According to harmonic transition-state theory on r2SCAN+rVV10//rev-vdW-DF2, the reaction Mo(CH2CHCH2)Cp(CO)2* → Mo(CH2CHCH2)(CO)2* + (Cp)* on Mo(110) precovered with 11.4 H per nm² (supercell area of 1.75 nm²) (remark: the same calculation in rev-vdW-DF2 missed its lab check on clean surfaces' barriers; a lower path may have been missed; only an estimate, as no saddle converged; may be too fast, as any rise to the separated fragments isn't counted; DFT didn't follow the whole path) has a base-10 logarithm of the reaction probability per incident gas molecule at 300 °C, if not blocked by the layer of -4.5.
At the HISS level, O interstitial in amorphous In-Ga-Zn-O (In:Ga:Zn = 3:2:1) (at a site where it rests at charge 0 as a peroxide ion, with O bonded to In at 2.14 Å, In at 2.14 Å, and O bonded to Zn at 1.96 Å, In at 2.24 Å, Zn at 2.30 Å) (remark: a learned potential made the glass; not checked against measurements, and a related check on crystals missed; one site in one model) shows a (0/2-) transition level below the conduction band of 1.50 eV and a (0/2-) transition level above the valence band of 1.88 eV.
At the r²SCAN level, a palladium vacancy defect (Vac_Pd) in palladium monosilicide (Pnma) (remark: not checked against measurements; a lower path may exist) shows a migration volume along a of 5.2 Å3, an attempt frequency for hops along the a axis (Vineyard theory) of 51 THz and an absolute value of the saddle-point imaginary phonon frequency for diffusion along a of 3.7 THz.
At the HSE06 level, the complex formed by an interstitial oxygen atom and an interstitial hydrogen atom (O_i–H_i) in 4H-silicon carbide (4H polytype, charge 0, spin 1/2, about C1 symmetry, nucleus: Si with 3 C at 1.83 to 1.89 Å and 1 O at 1.87 Å, with the most spin) (remark: this charge is never the stable one; the isotropic part lacks core polarization) shows a smallest-magnitude principal value of the ²⁹Si hyperfine tensor of -14.5 MHz, a median-magnitude eigenvalue of A(²⁹Si) of -14.7 MHz and a largest-magnitude principal component of A(²⁹Si) of -90.7 MHz.
At the rev-vdW-DF2//r2SCAN+rVV10 level, the reaction OH* + PhPO3H2 → C6H6O3P* + H2O (with further changes of bonds; PhPO3H2 = phenylphosphonic acid) on non-crystalline HfO2 with 6.7 surface OH groups per square nanometer (surface cell area 1.19 nm²) (remark: r2SCAN+rVV10 missed its lab check on barriers; one patch of a glass that a learned potential made) shows an energy barrier with respect to the adsorbed state of 0.08 eV and an ETS relative to the separated reactants of -1.78 eV.
According to r²SCAN, an In atom (bonded to 5 O; 3.89 Å from the defect) at an O vacancy holding one H (charge -1; as H on metal; the missing O was bonded to 3 In; nearest metals In at 1.9 Å, In at 2.0 Å, In at 2.2 Å, Zn at 3.0 Å and In at 3.1 Å) in InGaZnO4 (amorphous) (remark: such values missed their lab check, which had only other elements; a learned potential made the glass; it may ionize in a larger cell; metals trap two of the electrons, and in HSE06 such forms are almost never as stable as charge +1; the sign means little, as η is near 1) has a ¹¹⁵In quadrupolar coupling constant C_Q of -245 MHz and an asymmetry parameter of the nuclear quadrupole interaction of 0.96.
According to HSE06, Y4Co3Ga16 (P4/mmm) (DFT-r2SCAN optimised crystal structure) has an average Fermi velocity of 7.04 ×10⁵ m/s.
At the r²SCAN level, substitutional antimony on the magnesium site (Sb_Mg) in rutile magnesium fluoride (P42/mnm) shows a Bader charge on Sb for defect charge state q = +3 of 3.45 e, a Bader charge on Sb for defect charge state q = +2 of 2.85 e, a Bader charge on Sb for defect charge state q = +1 of 2.32 e, a Bader charge on Sb for defect charge state q = 0 of 1.63 e, a Bader charge on Sb for defect charge state q = -1 of 0.89 e and a Bader charge on Sb for defect charge state q = -2 of 0.14 e.
At the r²SCAN level, Si (Fd-3m) with As on 3.12% of the Si sites (1.5×10²¹ cm⁻³) (periodic array of neutral dopants, at the undoped r2SCAN lattice) (remark: the same calculation in HSE06 missed its lab check) shows a relative shift in the optical (conductivity) effective mass caused by the spin–orbit interaction (undoped host, rigid-band model, matched electron concentration) of 0.0 %.
According to r²SCAN, Ir (fcc) sigma-9 (114)[1-10] symmetric tilt boundary containing Mn (most energetically favourable site, 1 impurity atom per 1.25 nm²) has a solute-to-nearest-Ir distance for the Mn solute of 2.66 Å, a Bader charge of the Mn solute of 1.06 e, a Hirshfeld-projected local moment on the Mn impurity atom of 3.83 μ_B and a Voronoi volume of the Mn solute of 16.2 Å3.
At the BEEF-vdW on rescaled rev-vdW-DF2 geometries level, Al-terminated RuAl(100) with one Ru atom 1.3 Å below the surface replaced by Zn (remark: the same calculation in rev-vdW-DF2 missed its lab check on pure metals) shows a substitution energy of Zn for Ru relative to bulk Zn and bulk Ru of 1.31 eV and a segregation energy ΔE_seg referenced to a like site 4.3 Å beneath the surface (negative values favour this site) of 0.85 eV.
According to a collision-limit estimate on CCSD(T)//PBE0-D3(BJ), the gas-phase reaction BiMe2(NEtMe) → BiMe2 + NEtMe (remark: not checked against measurements) has a log₁₀ of the upper-bound high-pressure-limit rate coefficient in s⁻¹ at 200 °C of -0.7, a log₁₀ of the upper-bound high-pressure-limit rate coefficient in s⁻¹ at 300 °C of 2.8 and a log₁₀ of the upper-bound high-pressure-limit rate coefficient in s⁻¹ at 400 °C of 5.3.
According to DD-PBE0, interstitial O2 in a-InGaZnO with In:Ga:Zn = 4:1:1 (void-adjacent site whose q = 0 configuration is triplet O2 bound end-on to In, O–In = 2.59 Å, distal O not metal-bound) (remark: a learned potential made the glass; not checked against measurements, and a related check on crystals missed; one site in one model) has a (0/2-) transition level below the conduction band of 0.77 eV, a (0/-) acceptor level below the conduction band of 1.09 eV and a (-/2-) double acceptor level below the conduction band of 0.45 eV.
According to r2SCAN+rVV10, the reaction Al* + 3 F* + 3 HNMe2(g) → Al(NMe2)3(g) + 3 HF(g) at the added Al atom (originally bonded to 5 F) on AlF3/α-AlF3(01-12) with one AlF3 unit added (1.92 nm² supercell) (remark: this method missed its lab check on which materials etch) has an overall reaction energy, normalised to the number of atoms removed of 6.69 eV.
At the optB88-vdW//rev-vdW-DF2 level, AlCl3I* → AlCl2I* + Cl* on the Al-terminated θ-CuAl2(001) surface (remark: the same calculation in rev-vdW-DF2 missed its lab check) shows a reaction barrier measured from the adsorbed reactant of 0.21 eV.
At the r²SCAN level, Bi2Ge3Te6 (R3m) (DFT-r2SCAN optimised crystal structure) (remark: without dispersion, so weakly bound layers or chains may lie too far apart; its Fermi surface is small, so slight doping could change this greatly; it has a gap, or nearly one, in some functional, so may be no metal) shows a ballistic conductance per unit area across the (0001) plane of 0.0174 ×10¹⁵ S/m², a ballistic conductance per unit area across the (10-10) plane of 0.0244 ×10¹⁵ S/m², a ballistic conductance per unit area across the (11-20) plane of 0.0251 ×10¹⁵ S/m² and a ballistic conductance per unit area across the (10-11) plane of 0.0245 ×10¹⁵ S/m².